{"formula": "SrAg₃Ga₂", "sg": "No. 12", "xc": "r²SCAN", "volume [Å³/atom]": 21.4}